Simulation summary

tetragonal BeZnGe$_2$As$_4$ [I$\bar{4}$2m]; r²SCAN; atomic volume: 21.1 Å³ per atom